{"formula": "low-density amorphous InGaZnO₄ (4.75 g/cm³)", "case": "O atom (bonded to 2 In and 1 Zn; 3.92 Å from the defect) at interstitial H (charge -1; as a hydroxyl; nearest metals Ga at 2.3 Å, In at 2.6 Å, Zn at 3.0 Å, Ga at 3.1 Å and In at 3.1 Å)", "xc": "r²SCAN", "remark": "such values missed their lab check; a learned potential made the glass; metals trap two of the electrons, and in HSE06 such forms are almost never as stable as charge +1", "¹⁷O quadrupole coupling C_Q (eQV_zz/h) [MHz]": 4.95, "electric field gradient asymmetry parameter": 0.31}
{"formula": "amorphous mixed oxide of indium, gallium and zinc in the atomic proportions 2:1:2", "case": "O atom (bonded to 3 In and 1 Zn; 2.84 Å from the defect) at interstitial H (charge -1; as H on metal; nearest metals In at 1.8 Å, In at 2.0 Å, In at 3.0 Å, Ga at 3.0 Å and Zn at 3.2 Å)", "xc": "r²SCAN", "remark": "such values missed their lab check; a learned potential made the glass; usually not the lowest form at this charge", "¹⁷O quadrupole coupling C_Q (eQV_zz/h) [MHz]": 2.40, "electric field gradient asymmetry parameter": 0.10}